Computed values

Sn<sub>3</sub>GeC<sub>4</sub> (P-43m)
functional: PBEsol
formation energy referenced to the P-43m phases of Sn<sub>3</sub>Ge<sub>5</sub> and Sn<sub>3</sub>C<sub>5</sub>: -227.0 meV per atom